Formula; Space group; Case; Theory; Result
BiSbSe2Te; R3m; sheet, 3 layers; PBE+D3(BJ); "mean distance to the nearest neighbour 2.904 Å; height between the outermost atoms 26.50 Å; mean spacing of the layers 9.639 Å"
L12 TiCo3; Pm-3m; (111) facet, slab thickness = 8.2 Å; PBEsol; "mean distance to the nearest neighbour 2.455 Å; distance between the film's outermost nuclei 6.164 Å; shortest distance between two atoms 2.441 Å"
Ga2AlSbAs2; Imm2; (100) facet, slab thickness = 4.1 Å; PBEsol; "mean distance to the nearest neighbour 2.450 Å; distance between the film's outermost nuclei 3.618 Å; shortest distance between two atoms 2.403 Å"
Al2NP; P-4m2; (100) facet, slab thickness = 8.9 Å; r2SCAN; "mean distance to the nearest neighbour 2.028 Å; distance between the film's outermost nuclei 7.840 Å; shortest distance between two atoms 1.870 Å"
HfZrO4; P21; (100) surface, 5.0 Å film; PBEsol; "mean distance to the nearest neighbour 1.998 Å; distance between the film's outermost nuclei 4.187 Å; shortest distance between two atoms 1.949 Å"
RuCuAl2; P4/mmm; (110) facet, slab thickness = 8.7 Å; PBE; "mean distance to the nearest neighbour 2.558 Å; distance between the film's outermost nuclei 6.681 Å; shortest distance between two atoms 2.501 Å"
Mg4Sb2O; I4/mmm; (001) facet, slab thickness = 7.2 Å; PBEsol; "mean distance to the nearest neighbour 2.419 Å; distance between the film's outermost nuclei 4.455 Å; shortest distance between two atoms 2.157 Å"
HfWN2; P-6m2; (11-20) surface, 7.4 Å film; PBE; "mean distance to the nearest neighbour 2.100 Å; distance between the film's outermost nuclei 6.044 Å; shortest distance between two atoms 2.014 Å"
LiAg; R-3m; (10-10) surface, 6.8 Å film; PBE; "mean distance to the nearest neighbour 2.676 Å; distance between the film's outermost nuclei 5.815 Å; shortest distance between two atoms 2.597 Å"
rock salt SnSe; Fm-3m; (001) facet, slab thickness = 14.9 Å; PBEsol; "mean distance to the nearest neighbour 2.839 Å; distance between the film's outermost nuclei 11.72 Å; shortest distance between two atoms 2.797 Å"
LiPd2Cu; Fm-3m; (110) surface, 6.4 Å film; PBE; "mean distance to the nearest neighbour 2.548 Å; distance between the film's outermost nuclei 4.678 Å; shortest distance between two atoms 2.485 Å"
rock-salt PbSe; Fm-3m; (001) surface, 15.3 Å film; PBEsol; "mean distance to the nearest neighbour 2.933 Å; distance between the film's outermost nuclei 12.08 Å; shortest distance between two atoms 2.883 Å"
PdNiSi2; Pmn2_1; (010) facet, slab thickness = 16.1 Å; PBEsol; "mean distance to the nearest neighbour 2.329 Å; distance between the film's outermost nuclei 14.89 Å; shortest distance between two atoms 2.250 Å"
Cu2InGaO4; P-3m1; (11-20) facet, slab thickness = 7.8 Å; PBEsol; "mean distance to the nearest neighbour 1.883 Å; distance between the film's outermost nuclei 6.614 Å; shortest distance between two atoms 1.815 Å"
AgSn2; Fm-3m; (111) facet, slab thickness = 7.9 Å; PBE; "mean distance to the nearest neighbour 2.888 Å; distance between the film's outermost nuclei 5.726 Å; shortest distance between two atoms 2.851 Å"
Sb2STe2; R3m; 2D slab, 3-layer; PBE+D3(BJ); "mean distance to the nearest neighbour 2.900 Å; height between the outermost atoms 26.44 Å; mean spacing of the layers 9.660 Å"
R-Nb2O5; -; (110) facet, slab thickness = 11.0 Å; r2SCAN; "mean distance to the nearest neighbour 1.840 Å; distance between the film's outermost nuclei 9.545 Å; shortest distance between two atoms 1.777 Å"
PbSnSSe; P3m1; (11-20) surface, 4.1 Å film; PBEsol; "mean distance to the nearest neighbour 2.679 Å; distance between the film's outermost nuclei 1.887 Å; shortest distance between two atoms 2.664 Å"
B33 ZrNi; Cmcm; (010) facet, slab thickness = 14.8 Å; PBEsol; "mean distance to the nearest neighbour 2.607 Å; distance between the film's outermost nuclei 12.49 Å; shortest distance between two atoms 2.559 Å"
HfTiN; Cmmm; (010) surface, 14.9 Å film; PBEsol; "mean distance to the nearest neighbour 2.114 Å; distance between the film's outermost nuclei 14.03 Å; shortest distance between two atoms 2.069 Å"
Cs3NbAl2C3; P-62m; (10-10) surface, 5.4 Å film; PBE; "mean distance to the nearest neighbour 2.388 Å; distance between the film's outermost nuclei 5.898 Å; shortest distance between two atoms 1.882 Å"
BaCaF4; R-3m; (11-20) facet, slab thickness = 10.3 Å; PBEsol; "mean distance to the nearest neighbour 2.369 Å; distance between the film's outermost nuclei 8.447 Å; shortest distance between two atoms 2.262 Å"
Fe2Ni3; C2/m; (100) facet, slab thickness = 7.1 Å; LDA; "mean distance to the nearest neighbour 2.366 Å; distance between the film's outermost nuclei 6.105 Å; shortest distance between two atoms 2.344 Å"
GeAlAsSe; P4/mmm; (110) facet, slab thickness = 5.5 Å; PBE; "mean distance to the nearest neighbour 2.566 Å; distance between the film's outermost nuclei 3.200 Å; shortest distance between two atoms 2.523 Å"